Simulation summary

At the rev-vdW-DF2 level, the reaction Si2H6* → 2 SiH3* on Si-terminated Mo3Si(110) (remark: this method missed its lab check; an adsorbate has partly split; an earlier saddle may be higher) shows an activation barrier from the adsorbed reactant of 0.10 eV. At the HSE06 on r2SCAN geometries level, an In atom (bonded to 7 O; to 6 O without the defect; 3.94 Å from the defect) at interstitial H (charge -1; as H on metal; nearest metals Ga at 1.6 Å, In at 2.2 Å, Ga at 3.0 Å, Zn at 3.0 Å and Ga at 3.3 Å) in a-InGaZnO (In:Ga:Zn = 2:3:1) (remark: such values missed their lab check, which had only other elements; a learned potential made the glass; usually not the lowest form at this charge; includes a lasting rearrangement of the glass) shows a quadrupole coupling C_Q of ¹¹⁵In of -313 MHz. According to ωB97X-D3(BJ), the gas-phase reaction SiCl3(CH2CH2CH3) + Si(OH)(CH3)(OSiH3)2 → Si(CH3)(OSiH3)2(OSiCl2(CH2CH2CH3)) + HCl (second reactant: a molecular model of a silanol beside a methyl; surface modeled: a low-k organosilicate) has a Si-O distance (new bond in the first product) of 1.62 Å, a Si-O Mayer bond order (new bond in the first product) of 1.22, a Hirshfeld charge on the Si at the reaction site in the first product of 0.44 e, a H-Cl distance (new bond in the second product) of 1.28 Å and a H-Cl Mayer bond order (new bond in the second product) of 0.99. At the r2SCAN+rVV10 level, tetragonal (P42/nmc) Hf0.5Zr0.5O2 with Mg on 3.12% of the cation sites and compensating vacancies on 1.56% of the O sites (clamped to the polar phase's (111) plane at -3% biaxial strain, in its own lowest orientation, one quasi-random Zr16Hf15MgO63 cell) (remark: not checked against measurements; the tetragonal cell is distorted, and is tetragonal only on average) shows a calculated band gap (counting any defect levels) of 4.2 eV. According to r2SCAN+rVV10, Ti_1 on Ru(0001) (remark: this method missed its lab check on barriers; the program warned about an electronic state) has a hopping diffusion barrier in the easiest direction of 0.396 eV. At the r2SCAN on HSE06 geometries level, an interstitial H atom next to C at the Si position (H_i–C_Si) in β-trisilicon tetranitride [P63/m, No. 176] (charge 0, spin 1/2, about Cs symmetry, nucleus: N with 1 C at 1.47 Å and 2 Si at 1.77 to 1.80 Å, 1.47 Å from the atom with the most spin, mean of 2 alike) (remark: this charge is never the stable one; in a test radical the isotropic part was over 25% off the all-electron value) shows an isotropic ¹⁴N hyperfine coupling a of 10.9 MHz and an axial ¹⁴N hyperfine coupling b (A∥ = a + 2b) of 3.11 MHz. At the rev-vdW-DF2 level, solid Zn2(C10H14NO)2(Et)2 (C10H14NO has SMILES Cc1cccc(CC(C)(C)[O-])n1) (molecular crystal, space group P1, 1 formula unit per primitive cell) shows a density of 1.436 g/cm³. According to r²SCAN, an O atom (bonded to 2 In and 1 Zn; 3.02 Å from the defect) at interstitial H (charge +1; as a hydroxyl; nearest metals Ga at 2.5 Å, Ga at 2.6 Å, In at 2.6 Å, In at 2.7 Å and In at 2.7 Å) in melt-quenched amorphous InGaZnO4 (quench rate 3 K/ps) (remark: not checked against measurements; a learned potential made the glass; without the cell's charged background, about 0.2 eV higher per unit of positive charge; with the core hole its sign may differ) has an initial-state O 1s binding-energy shift (relative to its element's mean in the defect-free film) of -0.50 eV and an initial-state O 1s binding-energy shift (relative to the same atom without the defect) of 0.15 eV. According to RPBE on rescaled rev-vdW-DF2 geometries, N/Cu(111) (2.0 N atoms/nm², most stable site) (remark: the same calculation in rev-vdW-DF2 missed its lab check on pure metals) has an adsorption energy (N taken from gaseous NH3 minus 3/2 H2, negative if exothermic) of 2.51 eV. At the r2SCAN+rVV10 level, Al4/Co(0001) (unreacted with the surface) (remark: this method missed its lab check; a larger cell may hold a lower, longer shape) shows an energy of the heaped or upright form less the flat-lying form of 0.92 eV. At the transition-state theory on CCSD(T)//PBE0-D3(BJ) with Lindemann falloff level, the gas-phase reaction SiF3N(CH3)2 → CH3NCH2 + SiHF3 (remark: the same calculation in ωB97M-V missed its lab check on main-group rates) shows a log10 of the rate constant in s⁻¹ (300 °C, in 100 Pa of N2) of -17.6. At the r2SCAN+rVV10 level, an α-cristobalite SiO2(101) surface carrying 4.9 fluorine atoms per nm² that has then adsorbed 2.5 HF per nm² (1.63 nm² cell) (remark: a rebuilt layer, which a real surface needn't reach; from a provisional projection) shows a mean ICOHP of the intact back bonds to Si before the modification (surface O bonded to 1 H of the added atoms) of -9.18 eV and a mean ICOHP of the intact back bonds to Si after the modification (surface O bonded to 1 H of the added atoms) of -9.41 eV. According to PBEsol on HSE06 geometries, N on O's site next to a vacancy of O in wurtzite ZnO [P63mc] (charge +2, spin 1/2, about Cs symmetry, nucleus: N with 4 Zn at 1.88 to 2.07 Å, part of the defect and with the most spin) has an isotropic ¹⁴N hyperfine coupling a of 13.4 MHz, an axial ¹⁴N hyperfine coupling b (A∥ = a + 2b) of 20.6 MHz, a quadrupole coupling eQVzz/h of ¹⁴N of 3.07 MHz and a net spin on the atom (in its Voronoi cell) of 0.451 electrons. At the HISS level, near-interfacial V_O defect containing 2 added F atoms, a-Al2O3 on a-InGaZnO4 (0.4 Å into the amorphous Al2O3 from interface 2) (remark: one site in one model; includes a wider rearrangement of the stack; an unsure charge correction; a lower structure may be missing; not checked against measurements) shows a passivation reaction energy (negative if exothermic) exchanging atoms with F2 molecules (Fermi level at mid-gap of amorphous InGaZnO4) of -5.41 eV and a passivation reaction energy (negative if exothermic) from 2 HF, releasing H2 (Fermi level at mid-gap of amorphous InGaZnO4) of 0.67 eV. According to PBE0-D3(BJ), gaseous ZrEt(OMe)3 has a dipole moment of 1.82 D, a HOMO energy of -6.39 eV, a calculated HOMO-LUMO gap of 6.05 eV, a zero-point energy of 491.8 kJ/mol, a standard entropy at 298 K of 543 J/(mol K) and a harmonic wavenumber of the strongest infrared band of 1208 cm-1. At the HSE06 on r2SCAN geometries level, an In atom (bonded to 5 O at 2.05 to 2.40 Å) in a-InGaZnO (In:Ga:Zn = 3:2:1) (defect-free, quenched sample 1) (remark: such values missed their lab check, which had only other elements; a learned potential made the glass) shows a quadrupole coupling C_Q of ¹¹⁵In of 196 MHz.